Computed values

We ran DD-PBE0 on HSE06 geometries on Fe on Ga's site next to P on N's site in wurtzite GaN (P63mc) (charge 0, spin 5/2, about C3v symmetry, nucleus: Ga with 4 N at 1.94 to 1.96 Å, 3.22 Å from the atom with the most spin, mean of 6 alike) and found that its ⁶⁹Ga quadrupolar coupling constant C<sub>Q</sub> is 4.59 MHz and its ∫(ρ↑ − ρ↓) dV over the atom's Voronoi cell is 0.009 electrons.